Computed values

Task: estimate the LDA result for ordered ZnSe0.25S0.75 (P-43m) (remark: doubtful: it includes the strain energy of another functional's geometry).
Answer: excess enthalpy over a mechanical mixture of F-43m ZnSe and F-43m ZnS 7.768 meV atom⁻¹